- PdCuZnAl(1 1 0) slab (space group P4mm, #99), 12.9 Å film: HISS calculated band gap 0.0 eV